Calculated properties

Compound, Space group, System, Functional, Remark, Result
Ti(CH3CH(CH3)O)2N adsorbed on N/Ti-terminated TiN(100), -, -, RPBE//rev-vdW-DF2, the same calculation in rev-vdW-DF2 missed its lab check, "formation energy (against Ti(s), CH4(g), H2O(g), NH3(g) and H2(g)) 3.10 eV"
SiH₃SiH₂ adsorbed on the Ir(111) surface precovered with 13.6 × 10^14 F atoms/cm², -, lateral cell area: 1.03 nm², optB88-vdW//rev-vdW-DF2, the same calculation in rev-vdW-DF2 missed its lab check on clean surfaces, formation energy (against SiH4(g) and H2(g)) -2.18 eV
surface-bound CCN on silicon-terminated NiSi₂(111), -, -, r²SCAN+rVV10//rev-vdW-DF2, the same calculation in rev-vdW-DF2 missed its lab check, "formation energy (against CH4(g), NH3(g) and H2(g)) 5.10 eV"
Cl on O's site in amorphous In-Ga oxide (In:Ga = 3:1), -, "at an O site originally bonded to Ga at 1.81 Å, Ga at 1.99 Å, In at 2.10 Å, Fermi level at the conduction band minimum, against ½Cl2 and ½O2", HISS, "a learned potential made the glass; not checked against measurements; one site in one model; the ion has left its site, so it's more like an interstitial near a neutral vacancy", formation energy (charge -1) 2.91 eV
NH2 adsorbed on Rh(111) precovered with 6.0 Cl per nm², -, 1.01 nm² cell, r²SCAN+rVV10//rev-vdW-DF2, the same calculation in rev-vdW-DF2 missed its lab check on clean surfaces; the slab's lower magnetic state isn't used, formation energy (against NH3(g) and H2(g)) -0.30 eV; change in adsorption energy from the clean surface (positive if weaker) 0.27 eV
Ti(CH3)Cl adsorbed on Si-terminated C54-TiSi2(111), -, -, rev-vdW-DF2, this method missed its lab check, "formation energy (against Ti(s), CH4(g), HCl(g) and H2(g)) -1.69 eV"
SiF₃ on Si-terminated tetragonal MoSi₂(112) with 7.3 preadsorbed Si atoms/nm², -, lateral cell area: 1.24 nm², RPBE//rev-vdW-DF2, the same calculation in rev-vdW-DF2 missed its lab check on clean surfaces; the surface itself rearranges; the layer rearranges into a lower form than its reference; the search may have missed a lower arrangement of the layer, "formation energy (against HF(g), SiH4(g) and H2(g)) -3.74 eV; change in adsorption energy from the clean surface (positive if weaker) 0.21 eV"
a-InGaZnO (In:Ga:Zn = 10:1:1) with one O atom replaced by N, -, "oxygen position formerly bound to gallium (1.86 Å) and indium (2.18, 2.24, 2.28 Å), electron chemical potential at the CBM, atomic references ½N₂ and ½O₂", DD-PBE0, "a learned potential made the glass; not checked against measurements, and a related check on crystals missed; one site in one model", formation energy (charge +1) 5.81 eV; formation energy (charge -1) 3.45 eV
an interstitial N2 molecule in amorphous InGaZnO4 of low density (4.75 g/cm³), -, "at a site beside a void where it rests at charge 0 as an N2 molecule, with N bonded to Zn at 2.35 Å, and N bonded to no metal, Fermi level at the conduction band minimum, against N2 gas", hybrid DFT (HSE06), a learned potential made the glass; not checked against measurements; without dispersion; one site in one model, formation energy (charge 0) -0.10 eV
Ru(dmpd) adsorbed on Ru(10-11), -, "dmpd: 2,4-dimethylpentadienyl", RPBE//rev-vdW-DF2, the same calculation in rev-vdW-DF2 missed its lab check, "formation energy (against Ru(s), CH4(g) and H2(g)) 7.33 eV"
H interstitial near the interface of fully strained Al₀.₂₅Ga₀.₇₅N on GaN(0001), -, "0.1 Å into the Al0.25Ga0.75N from interface 2, the N face, (000-1), of GaN against Al0.25Ga0.75N, bonded to 1 Ga + 1 N at charge +1, bonded to 1 Al + 2 Ga at charge -1, Fermi level at the VBM of GaN, against H2 molecules", DFT (r2SCAN), one site in one model; not checked against measurements, formation energy (charge +1) -0.05 eV; formation energy (charge 0) 2.90 eV; formation energy (charge -1) 4.29 eV
Ti, P6₃/mmc, V_Ti⁰ defect, RPBE on r²SCAN geometries, not checked against measurements, formation energy 2.08 eV
CH₃C(O)CHC(CH₂)O* on Ni(111), -, -, rev-vdW-DF2, this method missed its lab check, "formation energy (against CH4(g), H2O(g) and H2(g)) 4.73 eV"
adsorbed PH₂ on the Si-terminated (011) surface of MnP-type RhSi (axis convention b < a < c), -, -, rev-vdW-DF2, this method missed its lab check, formation energy (against PH3(g) and H2(g)) -1.14 eV
interstitial F in amorphous In-Ga-Zn oxide (In:Ga:Zn = 1:2:1), -, "at a site where it rests at charge -1 as a fluoride ion, with F bonded to Ga at 2.01 Å, In at 2.40 Å, Fermi level at the conduction band minimum, against ½F2", DFT (r2SCAN), a learned potential made the glass; not checked against measurements; one site in one model, formation energy (charge -1) -3.26 eV
atomic O adsorbed on Al-terminated Al3Ta(110), -, -, optB88-vdW//rev-vdW-DF2, the same calculation in rev-vdW-DF2 missed its lab check, formation energy (against H2O(g) and H2(g)) -1.73 eV
N on O's site in amorphous In-Ga-Zn oxide (In:Ga:Zn = 3:1:1), -, "at an O site originally bonded to Ga at 1.85 Å, Ga at 1.95 Å, In at 2.16 Å, Fermi level at the conduction band minimum, against ½N2 and ½O2", HSE06 (relaxed in HSE06), "a learned potential made the glass; not checked against measurements, and a related check on crystals missed; one site in one model", formation energy (charge +1) 4.27 eV; formation energy (charge 0) 4.29 eV; formation energy (charge -1) 4.49 eV
hydrogen interstitial defect in amorphous In-Ga-Zn oxide of metal composition In:Ga:Zn = 3:2:1, -, "mean over sites, Fermi level at the conduction band minimum, against ½H₂", HISS, "a learned potential made the glass; not checked against measurements; some of its traps are shallow in r2SCAN, and may ionise in a larger cell", formation energy (charge -1) 0.46 eV
Ru(cyclo[CH2CHCHCHCHCH])(C6H6) adsorbed on Al-terminated RuAl(100), -, -, r²SCAN+rVV10//rev-vdW-DF2, "the same calculation in rev-vdW-DF2 missed its lab check; some starts fell apart, so it may be short-lived", "formation energy (against Ru(s), CH4(g) and H2(g)) 14.14 eV"
BO* on Mo(110), -, -, r²SCAN+rVV10//rev-vdW-DF2, the same calculation in rev-vdW-DF2 missed its lab check, "formation energy (against BH3(g), H2O(g) and H2(g)) -2.66 eV"
oxygen interstitial defect in amorphous In-Ga-Zn oxide of metal composition In:Ga:Zn = 2:1:3, -, "at a site where it rests at charge 0 as a peroxide ion, with O bonded to Zn at 1.95 Å, Zn at 2.13 Å, In at 2.24 Å, and O bonded to Zn at 2.02 Å, Ga at 2.16 Å, Zn at 2.47 Å, Fermi level at the conduction band minimum, against ½O2", DD-PBE0, "a learned potential made the glass; not checked against measurements, and a related check on crystals missed; a single hole may be bound too weakly; one site in one model; a lower form of another sort isn't counted", formation energy (charge -1) 0.57 eV
CH₂CN adsorbed on CoSi₂(110) exposing both Co and Si atoms, -, -, RPBE//rev-vdW-DF2, the same calculation in rev-vdW-DF2 missed its lab check, "formation energy (against CH4(g), NH3(g) and H2(g)) 3.66 eV"
molecular N₂ interstitial defect in amorphous InZnO (In/Zn = 1/1), -, "site: beside a void, species at charge 0: N₂ molecule, metal bonds: none for one N and Zn at 2.49 Å for the other, Fermi level: CBM, reference: N₂ gas", DFT (r2SCAN), a learned potential made the glass; not checked against measurements; without dispersion; one site in one model, formation energy (charge 0) 0.75 eV
Al(N(CH3)2)3I adsorbed on Al-terminated θ-CuAl2(001), -, -, RPBE//rev-vdW-DF2, the same calculation in rev-vdW-DF2 missed its lab check, "formation energy (against Al(s), CH4(g), NH3(g), HI(g) and H2(g)) 4.25 eV"
CHC(C)NH2 adsorbed on Co(0001), -, -, optB88-vdW//rev-vdW-DF2, the same calculation in rev-vdW-DF2 missed its lab check, "formation energy (against CH4(g), NH3(g) and H2(g)) 3.70 eV"
CH₃N(C)CH₂CH₂NCH₃ adsorbed on NiAl(110) exposing both Al and Ni atoms, -, -, optB88-vdW//rev-vdW-DF2, the same calculation in rev-vdW-DF2 missed its lab check, "formation energy (against CH4(g), NH3(g) and H2(g)) 5.48 eV"
interstitial O in non-crystalline In-Zn oxide of metal ratio In:Zn = 2:1, -, "mean over sites, Fermi level at the conduction band minimum, against ½O₂", HISS, "a learned potential made the glass; not checked against measurements, and a related check on crystals missed", formation energy (charge 0) 0.63 eV; formation energy (charge -2) -1.29 eV
interstitial H2O (molecular or as 2 OH) in a-In-Ga-Zn-O with In:Ga:Zn = 2:1:1, -, "at a site beside a void where it rests at charge 0 as two hydroxyls, with O bonded to Ga at 1.86 Å, Zn at 1.95 Å, and O bonded to Ga at 2.03 Å, Zn at 2.05 Å, In at 2.21 Å, Fermi level at the conduction band minimum, against water vapour", HSE06 (relaxed in HSE06), "a learned potential made the glass; not checked against measurements, and a related check on crystals missed; without dispersion; one site in one model", formation energy (charge 0) -0.56 eV
Al(CH3CH(CH2)CH3)2 adsorbed on Al/Rh-terminated RhAl(110), -, -, RPBE//rev-vdW-DF2, the same calculation in rev-vdW-DF2 missed its lab check, "formation energy (against Al(s), CH4(g) and H2(g)) 5.82 eV"
"defect of charge +2 consisting of holes self-trapped as a peroxide in an amorphous oxide of indium, gallium and zinc in the atomic ratio 2:3:1", -, "on atoms within a few Å of an O site at the top of the valence band, originally bonded to Ga at 1.90 Å, Zn at 1.96 Å, In at 2.09 Å, Fermi level at the conduction band minimum, against the perfect film", HISS, "a learned potential made the glass; not checked against measurements, and a related check on crystals missed; one site in one model", formation energy (charge +2) 4.65 eV
"defect of charge +2 consisting of holes self-trapped as a peroxide in an amorphous oxide of indium, gallium and zinc in the atomic ratio 4:1:1", -, "localized within a few Å of an O site at the valence band maximum, originally coordinated by two Zn (1.92, 1.92 Å) and one In (2.04 Å), Fermi level at the CBM, referenced to the pristine film", DFT (r2SCAN), "a learned potential made the glass; not checked against measurements, and a related check on crystals missed; one site in one model", formation energy (charge +2) 2.36 eV
interstitial H near the interface of amorphous Al2O3 on amorphous InGaZn4O7, -, "4.5 Å into the amorphous Al2O3 from interface 1, bonded to 1 O at charge +1, bonded to 2 Al at charge -1, Fermi level at the VBM of amorphous InGaZn4O7, against H2 molecules", HISS, one site in one model; not checked against measurements, formation energy (charge +1) -3.59 eV; formation energy (charge 0) 2.49 eV; formation energy (charge -1) 4.95 eV